OFR2 predicts that NiV5 (No. 194) has a DOS within ~0.4 eV of E_F of 1.158 states/eV per atom.